Computed values

SevenNet-l3i5 (machine-learned potential) run on trigonal MgZn2S2Se (P3m1, No. 156) finished: E_f = -0.97 eV per atom